First-principles data

Crystal, System, Method, Remark, QTAIM charge of the reacting O atom at the transition state [e], QTAIM charge of the reacting H atom at the transition state [e], QTAIM charge of the reacting Hf atom at the transition state [e], QTAIM charge of the reacting I atom at the transition state [e]
amorphous HfO2 with 6.7 OH/nm², "reaction O-H* + HfI4 → O-HfI3* + HI at a full inhibitor layer of butanethiol (bound by BuSH + OH* → C4H9S* + H2O; 3.3 per nm²), less one molecule per cell,, 1.19 nm² cell", r2SCAN+rVV10, an unconfirmed saddle; one patch of a glass that a learned potential made, -1.25, 0.18, 2.21, -0.21